Crystal & Functional & d$_{min}$(adatom–Ru) at the lowest-energy adsorption site [angstrom] & Adsorption height at the most stable site, measured from the clean surface's topmost atom [angstrom] & Bader charge at the preferred adsorption site [e] & abs(m$_{s}$) of the adatom from Hirshfeld partitioning, lowest-energy adsorption site [μB] & hcp-site energy referenced to the fcc site [eV] \\
\hline
Al/Ru(0001) (single adatom, 3% biaxial compression) & r2SCAN+rVV10 & 2.46 & 1.91 & 1.18 & 0.00 & -0.083 \\